Computed values

Compound & Space group & System & Method & Result & expt. \\
\hline
TlBaBiTeO6 & #129 & - & r2SCAN+rVV10 & ρ_calc 8.43 g cm⁻³; energy relative to competing phases 1 meV per atom; energy of cohesion 4.34 eV per atom & - \\
BaRu21 & #189 & - & r²SCAN & ρ_calc 10.72 g cm⁻³; energy of cohesion 5.97 eV per atom; electronic density of states at the Fermi level N(EF) 1.007 per eV per atom & - \\
MgNiO3 & R-3 & - & r2SCAN+rVV10 & ρ_calc 4.73 g cm⁻³; energy relative to competing phases 11 meV per atom; energy of cohesion 4.84 eV per atom & - \\
Hf6C5Bi2 & #166 & no spin & r²SCAN & ρ_calc 12.17 g cm⁻³; energy of cohesion 7.18 eV per atom; electronic density of states at the Fermi level N(EF) 0.192 per eV per atom & - \\
orthorhombic ZnSnN2 & Pna21 & - & r²SCAN & ρ_calc 6.54 g cm⁻³; energy of cohesion 3.67 eV per atom & - \\
Na2Si2O5 & #13 & - & r²SCAN & ρ_calc 2.38 g cm⁻³; energy relative to competing phases 15 meV per atom; energy of cohesion 5.57 eV per atom & Na2Si2O5 (monoclinic, P21/c): density = 2.6 g/cm³ \\
Rb4MgCl6 & #167 & - & r2SCAN+rVV10 & ρ_calc 2.89 g cm⁻³; energy relative to competing phases 0 meV per atom; energy of cohesion 3.48 eV per atom & - \\
Ag5Cu2I8 & P-42m & - & r²SCAN & ρ_calc 5.44 g cm⁻³; energy relative to competing phases 19 meV per atom; energy of cohesion 2.41 eV per atom; electronic density of states at the Fermi level N(EF) 0.56 per eV per atom & - \\
DyTiO3Cl & #12 & - & r2SCAN+rVV10 & ρ_calc 5.54 g cm⁻³; energy relative to competing phases -16 meV per atom & - \\
Ca3Cu2O4Cl2 & #139 & - & r2SCAN+rVV10 & ρ_calc 4.09 g cm⁻³; energy relative to competing phases -6 meV per atom; energy of cohesion 4.92 eV per atom & - \\
RhCuGa2 & #225 & - & r²SCAN & ρ_calc 9.45 g cm⁻³; energy relative to competing phases 130 meV per atom; energy of cohesion 4.07 eV per atom; electronic density of states at the Fermi level N(EF) 0.37 per eV per atom & - \\
CuAl2-type Ta2Ni & - & - & r²SCAN & ρ_calc 15.06 g cm⁻³; energy relative to competing phases -58 meV per atom; energy of cohesion 7.11 eV per atom; electronic density of states at the Fermi level N(EF) 0.85 per eV per atom & - \\
2H-MoTe2 & - & - & r2SCAN+rVV10 & ρ_calc 7.54 g cm⁻³; energy relative to competing phases -78 meV per atom; energy of cohesion 3.94 eV per atom & density = 7.78 g/cm³, cohesive energy = 4.05 eV per atom (heats of formation) \\
CaPrPd6 & P4/mmm & - & r²SCAN & ρ_calc 9.58 g cm⁻³; energy relative to competing phases 34 meV per atom; electronic density of states at the Fermi level N(EF) 0.47 per eV per atom & - \\
Sc2Zr7O2N8 & #166 & - & r²SCAN & ρ_calc 6.36 g cm⁻³; energy relative to competing phases 113 meV per atom; energy of cohesion 7.02 eV per atom; electronic density of states at the Fermi level N(EF) 0.19 per eV per atom & - \\
clinopyroxene MgGeO3 & - & - & r²SCAN & ρ_calc 4.43 g cm⁻³; energy relative to competing phases -8 meV per atom; energy of cohesion 5.17 eV per atom & MgGeO3 (ilmenite, R-3): density = 4.97 g/cm³ \\
Pr13In4As10 & Immm & - & r2SCAN+rVV10 & ρ_calc 6.56 g cm⁻³; energy relative to competing phases 25 meV per atom; electronic density of states at the Fermi level N(EF) 0.28 per eV per atom & - \\
LiSr2Mg2ScN4 & #11 & - & r²SCAN & ρ_calc 3.80 g cm⁻³; energy relative to competing phases 32 meV per atom; energy of cohesion 4.20 eV per atom & - \\
CuTiSe2 & #160 & - & r²SCAN & ρ_calc 5.73 g cm⁻³; energy relative to competing phases 83 meV per atom; energy of cohesion 4.30 eV per atom; electronic density of states at the Fermi level N(EF) 0.31 per eV per atom & - \\
Ca3YRu4Ge2Si2 & #99 & - & r²SCAN & ρ_calc 5.62 g cm⁻³; energy of cohesion 5.08 eV per atom; electronic density of states at the Fermi level N(EF) 0.477 per eV per atom & - \\
AgBiO3 & R-3 & - & r²SCAN & ρ_calc 8.23 g cm⁻³; energy of cohesion 3.40 eV per atom; electronic density of states at the Fermi level N(EF) 0.154 per eV per atom & density = 8.18 g/cm³ (ilmenite-type, 296 K, from unit cell, neutron powder diffraction) \\
LiY7Cu15TaO32 & P1 & - & r2SCAN+U & ρ_calc 6.31 g cm⁻³; energy relative to competing phases 34 meV per atom & - \\
NiAuSn2 & P-3m1 & - & r²SCAN & ρ_calc 10.48 g cm⁻³; energy relative to competing phases -27 meV per atom; energy of cohesion 3.85 eV per atom; electronic density of states at the Fermi level N(EF) 0.47 per eV per atom & - \\
Bi23MoSe30S6 & Cm & - & r2SCAN+rVV10 & ρ_calc 7.01 g cm⁻³; energy relative to competing phases 112 meV per atom; energy of cohesion 3.09 eV per atom & - \\
AlTa2N3 & #194 & - & r²SCAN & ρ_calc 12.08 g cm⁻³; energy relative to competing phases 80 meV per atom; energy of cohesion 7.01 eV per atom; electronic density of states at the Fermi level N(EF) 0.01 per eV per atom & - \\
Ta4Nb3Te14 & #40 & - & r2SCAN+rVV10 & ρ_calc 7.64 g cm⁻³; energy relative to competing phases 34 meV per atom; energy of cohesion 4.67 eV per atom & - \\
TiWC2 & #166 & - & r²SCAN & ρ_calc 10.42 g cm⁻³; energy relative to competing phases 110 meV per atom; energy of cohesion 7.47 eV per atom; electronic density of states at the Fermi level N(EF) 0.29 per eV per atom & - \\
RbGe4Nb16Te16 & Pm & - & r2SCAN+rVV10 & ρ_calc 6.38 g cm⁻³; energy relative to competing phases -15 meV per atom; energy of cohesion 5.10 eV per atom; electronic density of states at the Fermi level N(EF) 0.12 per eV per atom & - \\
Nd3AsSe3 & P213 & - & r2SCAN+rVV10 & ρ_calc 7.02 g cm⁻³; energy relative to competing phases 7 meV per atom & - \\
W8Sb16O47Se & #1 & - & r2SCANh & ρ_calc 6.71 g cm⁻³ & - \\
ZrRhSi & Pnma & - & r²SCAN & ρ_calc 7.69 g cm⁻³; energy relative to competing phases -81 meV per atom; energy of cohesion 6.41 eV per atom; electronic density of states at the Fermi level N(EF) 0.61 per eV per atom & - \\
TmNb3MoS8 & #194 & - & r²SCAN & ρ_calc 5.12 g cm⁻³; energy relative to competing phases -19 meV per atom & - \\